Computed values

monoclinic TiZr2Pb3O9 (Cm, monoclinic) by PBE => mean separation ⟨d⟩ between zirconium and its 6 closest neighbors 2.123 angstrom